1. Sr3As4 in Fdd2, orthorhombic, Ge_As center, Wyckoff site 16b, x = 0.09, y = 0.5, z = 0.0, growth conditions minimizing the defect formation energy: r²SCAN+rVV10 with HSE06 band edges ΔHf (EF = E_VBM + Eg/2) 0.98 eV
2. gallium nitride, B_i diffusion, charge state +3: RPA+ on HSE06's orbitals (remark: this method missed its lab check) (0 0 1) in-plane migration barrier 1.29 eV
3. SnTiO3 in P21/m, monoclinic, Sb_Sn center: r²SCAN+rVV10 with HSE06 band edges (remark: further charges may be stable) emission bandwidth at 300 K for hole capture by a center of charge 0 0.60 eV
4. LiRbF2 in C2/c, monoclinic, (110)-oriented surface, Li termination above F: DFT-r2SCAN out-of-plane displacement of outer lithium atoms (positive away from the slab centre) -0.34 angstrom
5. AlB2-type vanadium diboride, (10-11)-oriented surface, B termination above V: DFT-r2SCAN specific surface energy 2.15 J/m^2
6. In4CuAg3Te8 in P-4, tetragonal, (110)-oriented surface, Te termination above Ag2In2Te2, from the bulk band edges: DFT-HSE06 VBM depth below vacuum 5.38 eV
7. Ag2CaSiSe4 in I222, orthorhombic, Eu_Ca center, at the allowed chemical potentials that minimize its formation energy: r²SCAN+rVV10 with HSE06 band edges formation energy E_f of the defect with charge +1 for a Fermi level at the top of the valence band 0.71 eV, formation energy E_f of the defect with charge 0 for a Fermi level at the top of the valence band 0.00 eV
8. ZnPd3Sc4 in P4/mmm, tetragonal, (001)-oriented surface, Zn termination above Sc: DFT-r2SCAN E_vac − EF 4.06 eV
9. 4H-silicon carbide, Ar_i center: DD-RSH-CAM E_ZPL (electron capture, initial charge +2) 1.78 eV, relaxation energy E_rel (electron capture, initial charge +2) 0.43 eV, Eem (radiative e⁻ capture, initial charge +2) 1.35 eV, emission FWHM at 300 K for electron capture in charge state +2 0.44 eV
10. C10H12Br4N2Pb in C2/m, monoclinic, (010)-oriented surface, half a plane of Br termination above 4 H, from the bulk band edges: r²SCAN+rVV10 VBM depth below vacuum 6.34 eV
11. W3Se4S2 in P-6m2, hexagonal, V_W center, Wyckoff position 2h (1/3, 2/3, 0.32), at the chemical potential limit that most favours the defect: r²SCAN+rVV10 with HSE06 band edges (remark: The perfect crystal gains by a distortion that a defect or a carrier set off in another calculation, so it is probably unstable at 0 K, and these numbers are for the undistorted form) formation energy E_f of the defect with charge 0 for a Fermi level at the top of the valence band 3.52 eV, formation energy E_f of the defect with charge -1 for a Fermi level at the top of the valence band 4.29 eV
12. In2Cu2Se3S in C2, monoclinic, (20-1)-oriented surface, Cu termination above S, from the bulk band edges: DFT-HSE06 VBM depth below vacuum 5.76 eV